crystal, space group, system, theory, remark, result, observed
tetragonal Ti3W2Al, "P4/mmm, No. 123", -, DFT-r2SCAN, -, "density of states within about 0.2 eV of the Fermi level 0.874 states/eV per atom; Drude plasma energy (mean over directions) 5.078 eV; Drude plasma energy (in the basal plane) 6.009 eV; Drude plasma energy (along c) 2.266 eV; resistivity times mean free path, ρλ (mean over directions) 8.529 10⁻¹⁶ Ω m²; resistivity times mean free path, ρλ (in the basal plane) 6.100 10⁻¹⁶ Ω m²", -
monoclinic ZrTaSe4, "C2/m, No. 12", -, DFT-r2SCAN, -, density of states within about 0.4 eV of the Fermi level 0.360 states/eV per atom, -
rhombohedral Si5C3, "R3m, No. 160", -1% uniaxial strain along [0001], DFT-r2SCAN, -, lattice constant a 3.175 Å; lattice constant c 33.92 Å; density 2.968 g/cm³; mean distance to the nearest neighbour 1.882 Å; shortest distance from C to its first shell of neighbours 1.629 Å; longest distance from C to its first shell of neighbours 1.928 Å, -
tetragonal ordered Mg0.5Cd0.5Se, "P-4m2, No. 115", -1.2% biaxial strain in the (001) plane, r²SCAN+SOC, -, calculated smallest direct gap 1.922 eV, -
tetragonal LaSiAl3, "I4mm, No. 107", -, DFT (LDA), -, volume 19.3 Å³ per atom, -
L12 VPt3, -, -, DFT-PBEsol, -, density of states within about 0.2 eV of the Fermi level 1.073 states/eV per atom; mean Fermi velocity 2.664 10⁵ m/s; spin polarisation near the Fermi level 72.83 %; largest spin moment on one atom 1.415 μB, "VPt3 (phase not stated): ordered moment 1 μB (for V, 1.7 K, atomically ordered)"
CdGa2Te4, P-42m, -, mBJ+SOC, -, calculated smallest direct gap 1.056 eV, -
Ir4PtAl5, P4/mmm, -, DFT-PBEsol, -, density of states within about 0.2 eV of the Fermi level 0.200 states/eV per atom; shear modulus (Hill average) 97.41 GPa; Young's modulus (Hill average) 256.6 GPa; elastic constant C11 405.3 GPa; elastic constant C12 117.8 GPa; elastic constant C13 202.1 GPa, -
orthorhombic ordered ZrNbAl0.5Ga0.5, "Cmcm, No. 63", -, AM05, doubtful: it includes the strain energy of another functional's geometry, energy of mixing from ZrNbGa and ZrNbAl in the I4/mmm structure 1.789 meV/atom, -
monoclinic ZnCd2C3N6, "C2/m, No. 12", at 16 GPa, N12, without LO-TO splitting, highest zone-center phonon 2244 cm⁻¹, -
monoclinic ordered Sr0.5Ca0.5Bi2O4, "Cm, No. 8", -1.2% biaxial strain in the (100) plane, rVV10, without LO-TO splitting, highest zone-center phonon 625 cm⁻¹, -
PdAgZnIn, F-43m, -, DFT-r2SCAN, -, density of states within about 0.2 eV of the Fermi level 0.267 states/eV per atom; mean Fermi velocity 13.12 10⁵ m/s, -
PbZn3S4, P-43m, -, MACE-MPA-0 (machine-learned potential), -, formation energy -0.59 eV per atom, -
rhombohedral Ga3Al2P2N3, "R3m, No. 160", -, OFR2, -, density of states within about 0.2 eV of the Fermi level 0.074 states/eV per atom, -
HfV3P2, I4mm, -, DFT-HSE06, -, elastic constant C33 384.6 GPa; elastic constant C44 108.6 GPa; Poisson's ratio (Hill average) 0.321, -
orthorhombic AgPtCuAl, "Pmmm, No. 47", -, AM05, -, formation energy -0.37 eV per atom, -
BSi2As, I-42d, -, PBEsol+D3, -, lowest optical phonon at the zone centre (negative if imaginary) 145.2 cm⁻¹, -
orthorhombic Hf2AlSiGe, "Imm2, No. 44", -, optPBE-vdW, -, density of states within about 0.2 eV of the Fermi level 0.397 states/eV per atom, -
CdGeP2 chalcopyrite, -, +0.5% biaxial strain in the (001) plane, DFT-PBEsol, -, "energy relative to the unstrained cell 0.333 meV/atom; mean in-plane stress, positive in tension 0.479 GPa", -
CdAl4As4Se, R3m, -, DFT (LDA), doubtful: it includes the strain energy of another functional's geometry, formation energy -0.50 eV per atom, -
orthorhombic Ag2HgSnS2Se2, "Fmm2, No. 42", -1.2% biaxial strain in the (001) plane, DFT-r2SCAN, -, lattice constant a 8.129 Å; lattice constant b 8.355 Å; lattice constant c 12.35 Å; density 5.996 g/cm³; mean distance to the nearest neighbour 2.507 Å; shortest distance from Hg to its first shell of neighbours 2.601 Å, -
cubic TiMnRhPb, "F-43m, No. 216", -, DFT-PBEsol, without LO-TO splitting, highest zone-center phonon 220 cm⁻¹, -
C15 TaCo2, Fd-3m, -, revTPSS, -, calculated band gap 0.00 eV, -
triclinic ordered RuOI0.5Br1.5, "P1, No. 1", -, rVV10, doubtful: it relaxed to a cell whose proportions differ from the given one's by over 8%, calculated band gap 0.00 eV, -